[DD-PBE0 on HSE06 geometries] α-Al2O3 (R-3c), Y on Al's site, charge +1, spin 1/2, about C1 symmetry, nucleus: Al with 6 O at 1.84 to 1.96 Å, 1.94 Å from the atom with the most spin (remark: the isotropic part lacks core polarization): isotropic ²⁷Al hyperfine coupling a = -16.1 MHz, axial ²⁷Al hyperfine coupling b (A∥ = a + 2b) = 1.75 MHz